First-principles data

[scalar-relativistic Hartree-Fock] single gas-phase pair of neutral Ba and Pb atoms, lowest-energy state found, separate α and β spatial orbitals (remark: unlike r2SCAN's): net number of unpaired spins (0.7 Å apart) = 4, net number of unpaired spins (0.8 Å apart) = 6, net number of unpaired spins (2.4 Å apart) = 2, net number of unpaired spins (2.6 Å apart) = 4
[scalar-relativistic r2SCAN] isolated neutral Co–Co atom pair, lowest-energy state found, separate α and β spatial orbitals: net number of unpaired spins (0.25 Å apart) = 2, net number of unpaired spins (0.3 Å apart) = 4, net number of unpaired spins (0.35 Å apart) = 2, net number of unpaired spins (0.4 Å apart) = 2, net number of unpaired spins (0.45 Å apart) = 2, net number of unpaired spins (0.6 Å apart) = 4
[scalar-relativistic r2SCAN] single gas-phase pair of neutral Pd and Pb atoms, lowest-energy state found, separate α and β spatial orbitals: net number of unpaired spins (1.6 Å apart) = 2, net number of unpaired spins (1.8 Å apart) = 0.00, net number of unpaired spins (2 Å apart) = 0.00, net number of unpaired spins (2.2 Å apart) = 0.00, net number of unpaired spins (2.4 Å apart) = 0.00
[scalar-relativistic r2SCAN] single gas-phase pair of neutral N and Kr atoms, lowest-energy state found, separate α and β spatial orbitals: net number of unpaired spins (1.1 Å apart) = 1, net number of unpaired spins (1.2 Å apart) = 1, net number of unpaired spins (1.3 Å apart) = 1, net number of unpaired spins (1.4 Å apart) = 1, net number of unpaired spins (1.5 Å apart) = 1, net number of unpaired spins (1.6 Å apart) = 1
[scalar-relativistic ωB97M-V] single gas-phase pair of neutral Al and Au atoms, lowest-energy state found, separate α and β spatial orbitals (remark: unlike r2SCAN's): net number of unpaired spins (0.6 Å apart) = 0.00, net number of unpaired spins (0.7 Å apart) = 0.00, net number of unpaired spins (1.2 Å apart) = 0.00
[scalar-relativistic r2SCAN] an isolated pair of neutral C and Cl atoms, lowest electronic state found, spin-unrestricted: net number of unpaired spins (0.1 Å apart) = 3, net number of unpaired spins (0.125 Å apart) = 3, net number of unpaired spins (0.15 Å apart) = 3, net number of unpaired spins (0.2 Å apart) = 3, net number of unpaired spins (0.25 Å apart) = 1, net number of unpaired spins (0.3 Å apart) = 1
[scalar-relativistic CCSD(T)] single gas-phase pair of neutral Na and Ba atoms, lowest-energy state found, separate α and β spatial orbitals (remark: unlike r2SCAN's): net number of unpaired spins (0.9 Å apart) = 1
[scalar-relativistic LDA] an isolated pair of neutral Ne and Nb atoms, lowest electronic state found, spin-unrestricted (remark: unlike r2SCAN's): net number of unpaired spins (1.4 Å apart) = 3, net number of unpaired spins (1.5 Å apart) = 3